Calculated properties

amorphous HfO2 with an initial OH density of 6.7 × 10¹⁴ cm⁻², after adsorbing 6.7 × 10¹⁴ HCl cm⁻², 1.20 nm² cell / r2SCAN+rVV10 (remark: a rebuilt layer, which a real surface needn't reach; one patch of a glass that a learned potential made) / mean net atomic charge (Bader) of added H with 1 O neighbors 0.63 e / average H–O distance for added H with 1 bonded O neighbours 0.985 Å